First-principles data

r2SCAN on r2SCAN+rVV10 geometries run on 2H-phase WS2 (P63/mmc) with 1.56% Cl-for-S substitution (dopant concentration 5.7×10²⁰ cm⁻³), bulk layered crystal, periodic neutral dopants, undoped r2SCAN+rVV10 lattice, site symmetry m, no SOC (remark: not checked against measurements; another form is close in energy, and other methods may prefer it; one dopant per cell can't show mixed charge states) finished: no. of free carriers per dopant (host conduction or valence band) = 0.00